Computed values

When the gas-phase silylation Cu(hfac)(vtms) + SiH4 → Cu(SiH3)(vtms) + Hhfac (Hhfac: hexafluoroacetylacetone (enol), hfac: hexafluoroacetylacetonate, vtms: vinyltrimethylsilane, SiC5H12) is calculated with PW6B95-D3(BJ)//ωB97X-D3(BJ) (remark: not checked against measurements; the saddle lies below the separated products), the enthalpy of activation at 298 K (singlet pathway, from separated reactants) is 134.3 kJ mol⁻¹. We ran RPBE//rev-vdW-DF2 on the CH3C(C)CH3/Ru(10-11) adsorption system (remark: the same calculation in rev-vdW-DF2 missed its lab check) and found that its E_form using CH4 gas and H2 gas as references is 3.48 eV. We ran HSE06 on r2SCAN+rVV10 geometries on 12.5 cat.% Y-doped monoclinic (P21/c) ZrO2 with charge-compensating vacancies on 3.12% of the oxygen sites and the dopants filling consecutive cation planes perpendicular to the c axis of the polar phase (no external stress, supercell composition Zr28Y4O62) (remark: not checked against measurements; the polar phase is strongly distorted) and found that its relative energy with respect to the ferroelectric Pca2_1 phase is -33.6 meV per formula unit. We ran DFT-PBEsol on an Ir_3 cluster adsorbed on the α-cristobalite SiO2(101) surface at a coverage of 4.9 single silanols/nm² (unreacted adsorbed state) (remark: the same calculation in r2SCAN+rVV10 missed its lab check; may include a change of the surface itself; rests on an intact structure that is metastable against reacting with the surface) and found that its energy of the heaped or upright form less the flat-lying form is -0.19 eV. When wurtzite AlN co-doped with Mg (33.3% of cation sites) and V (16.7% of cation sites) (zero external stress, random alloy modelled by one Al24Mg16V8N48 SQS) is calculated with r2SCAN+rVV10, the V/N_cation is 22.40 Å3, the lattice parameter ratio c/a is 1.561 and the mean u parameter is 0.3876. We ran optB88-vdW//r2SCAN+rVV10 on MoCl5 adsorbed on a full inhibitor layer of HCOOH (bound by HCOOH → CHO2* + ½ H2; 7.4 per nm²), less one molecule per cell, on W(110) (clean surface) (slab cell with a surface area of 1.48 nm²) (remark: not checked against measurements) and found that its molecular adsorption energy (negative if bound) is -1.98 eV. We ran r2SCAN with a full core hole on the mean spectrum of 32 random O atoms in low-density amorphous structure of InGaZnO4 at 5.53 grams per cubic centimetre (no defects, spectrum broadened by 1 eV and calibrated in energy to the experimental ZnO peak) (remark: not checked against measurements; a learned potential made the glass) and found that its cross-section at the top of the only O K-edge NEXAFS peak is 0.91 Mb. When Ti substituting for Co at the coincidence interface of Si-terminated CoSi2(111) with Ta-terminated WC-type TaN(0001) (1 solute per 0.86 nm², 7:12 surface unit cell match, twist angle 10.9°, TaN strain -2.2% and -2.2%) is calculated with DFT-r2SCAN (remark: this method missed its lab check; an idealized interface, with no sites tried inside the TaN; the conductor would break within itself first), the solute-induced change in the work of separation per solute atom in the Rice-Wang model, solute on the TaN side after fracture (negative = embrittling) is 0.96 eV and the change in interfacial work of separation ΔW_sep per area, solute on the TaN side after fracture is 0.18 J/m2.